Calculated properties

Within RPBE//rev-vdW-DF2, the decomposition of adsorbed Rh(acac)(CO) to adsorbed Rh(CO) and adsorbed acetylacetonate on the (111) surface of rhodium (acac: acetylacetonate) is found to have an activation barrier from the adsorbed reactant of 0.83 eV.
Within PBE0-D3(BJ)//ωB97X-D3(BJ), the gas-phase dissociative electron attachment e⁻ + EtCOOH → CH3CH2CO2⁻ + H (parent molecule: propionic acid) (remark: not checked against measurements) is found to have a thermochemical threshold energy at 0 K of 1.39 eV.
Within r2SCAN-D4//ωB97X-D3(BJ), the gas-phase dissociative electron attachment e⁻ + Si(iPr)Cl2 → Si(iPr)Cl + Cl⁻ (remark: not checked against measurements) is found to have a thermochemical threshold energy at 0 K of 0.17 eV.
Within HSE06 on r2SCAN geometries, an In atom (bonded to 6 O; 1.90 Å from the defect) at an O vacancy (charge +2; the missing O was bonded to 3 In; nearest metals In at 1.9 Å, In at 2.3 Å, In at 2.3 Å, Ga at 3.0 Å and Ga at 3.5 Å) in amorphous InGaZnO4 (cooled at 3 K/ps) (remark: such values missed their lab check, which had only other elements; a learned potential made the glass) is found to have a quadrupole coupling C_Q of ¹¹⁵In of 167 MHz.
Within LAK on r2SCAN geometries, an O atom (neighbours Ga at 1.84 Å (which has 4 O), In at 2.13 Å (5 O), In at 2.28 Å (5 O), In at 2.29 Å (6 O); 2.7 Å from the defect) at an O vacancy holding one H (charge +1; as H on metal; the missing O was bonded to 2 In and 1 Ga; nearest metals In at 2.0 Å, In at 2.1 Å, Ga at 2.8 Å, In at 3.1 Å and Ga at 3.2 Å) in amorphous In-Ga oxide (In:Ga = 2:1) (remark: such values missed their lab check; a learned potential made the glass; includes a lasting rearrangement of the glass; the sign means little, as η is near 1) is found to have a quadrupole coupling C_Q of ¹⁷O of 2.69 MHz and a field-gradient asymmetry η of 0.99.
Within ωB97M-V without VV10//ωB97X-D3(BJ), gaseous In(OH)3 (name: trihydroxoindium) (remark: not checked against measurements) is found to have a mean static electronic polarizability of 6.93 Å³.
Ca-Zr codoped zincblende AlN with 12.5% and 12.5% of the cations replaced, respectively (zero pressure, one Al₃₆Ca₆Zr₆N₄₈ SQS) was studied in r2SCAN+rVV10, where its mean Bader charge of Al equals 2.48 e, its mean Bader charge of Zr equals 2.24 e, its mean Bader charge of Ca equals 1.42 e and its mean Bader charge of N equals -2.32 e.
CO adsorbed on PtSi(011) with Si termination (axes b < a < c) (A = 1.58 nm²) was studied in optB88-vdW//rev-vdW-DF2 (remark: not checked against measurements; the surface itself rearranges; at best metastable in rev-vdW-DF2), where its mean adsorption energy per adsorbate (negative if bound) (7.6 per nm²) equals -0.57 eV and its mean adsorption energy per adsorbate (negative if bound) (10.8 per nm²) equals -0.36 eV.
Within ωB97M-V//ωB97X-D3(BJ), gaseous WOS2 (name: oxodisulfidotungsten) (remark: not checked against measurements) is found to have a vertical ionization energy of 9.38 eV, an adiabatic ionization energy (the cation is rearranged) of 9.12 eV, a vertical electron affinity of 3.44 eV, an adiabatic electron affinity of 3.81 eV and an anion vertical detachment energy of 4.38 eV.
An In atom (bonded to 6 O at 2.08 to 2.32 Å) in a-In–Ga–Zn–O with cation ratio In:Ga:Zn = 2:2:1 (no defects, quench #4) was studied in DFT (r2SCAN) (remark: such values missed their lab check, which had only other elements; a learned potential made the glass), where its quadrupole coupling C_Q of ¹¹⁵In equals -186 MHz and its field-gradient asymmetry η equals 0.70.
The reaction O-[C6H15Si]* + MoO2Cl2 → O-MoOCl2(O[C6H15Si])* at a full inhibitor layer of butyl(dimethylamino)dimethylsilane (bound by SiMe2(nBu)(NMe2) + H* → SiC6H15* + C2H7N; 2.7 per nm²) on a-Al₂O₃ with an OH site density of 7.2 sites/nm² (in-plane cell area 1.11 nm², pressure of the gas 10 Pa) was studied in transition-state theory on ωB97M-V//r2SCAN+rVV10 (remark: not checked against measurements; a higher saddle may lie on the way; an unconfirmed saddle; one patch of a glass that a learned potential made; the product can fall back, so it assumes a further step that takes 1 s; the slab has a lower form; with estimated vibrations), where its log10 of the net rate per site in s⁻¹, ignoring competing reactions (250 °C) equals -9.1, its log10 of the net rate per site in s⁻¹, ignoring competing reactions (400 °C) equals -10.0 and its log10 of the net rate per site in s⁻¹, ignoring competing reactions (550 °C) equals -10.8.
A C atom (bonded to H, O and C, and to Mo of the surface) of intact adsorbed benzaldehyde on adsorbate-free Mo(110) (adsorbed at an areal density of 0.89/nm²) was studied in PBEsol ΔSCF on r2SCAN+rVV10 geometries (remark: its lab check passed, but had no case like this), where its core-level C 1s binding energy (from the Fermi level, calibrated to one measured line) equals 285.81 eV.
Within DD-r2SCAN, Mg on Si's site next to interstitial H in alpha-quartz SiO2 (P3221) (net spin 0 μB at charge +1 and 1 μB at charge 0, in a metastable form at charge +1) (remark: it has rearranged away from the named sites; a lower electronic state was found; one vibration describes it poorly; such values missed their lab check) is found to have a Huang Rhys factor (charge +1, from the geometry of charge 0) of 78, an effective phonon energy (charge +1, along the +1/0 configuration coordinate) of 47 meV, a Huang Rhys factor (charge 0, from the geometry of charge +1) of 220, an effective phonon energy (charge 0, along the +1/0 configuration coordinate) of 25 meV and an emission width at 0 K (electron capture at charge +1) of 0.97 eV.
Within DFT (r2SCAN), H interstitial near the amorphous Al₂O₃/amorphous InGaZn₄O₇ interface (depth of 1.2 Å in amorphous InGaZn₄O₇ from interface 1, 1 O neighbor(s) in charge state +1, 1 In neighbor(s) in charge state -1) (remark: one site in one model; its depth differs with its charge; the same calculation in HSE06 missed its lab check) is found to have an effective correlation energy U (charge 0) of -3.13 eV.
Within DFT (LDA), a stack of α-In2Se3-type Ga2Se3 (fourfold side up), α-In2Se3-type Ga2Se3 (fourfold side down) and α-In2Se3-type Ga2Se3 (fourfold side down) (bottom to top) in AcBbA BcCaB CaAbC stacking (stacking notation starts at the bottom, capitals mark anions) (remark: not checked against measurements; rough, as the gap is nearly or fully closed) is found to have a spacing between the facing atomic planes of layers 1 and 2 (from the bottom) of 3.098 Å and a spacing between the facing atomic planes of layers 2 and 3 (from the bottom) of 2.988 Å.
Within r2SCAN+rVV10//rev-vdW-DF2, the reaction Al(hfac)(CH3)* → Al(CH3)* + hfac* on Ru(0001) (hfac: hexafluoroacetylacetonate) (remark: the same calculation in rev-vdW-DF2 missed its lab check) is found to have an activation barrier from the adsorbed reactant of 1.31 eV.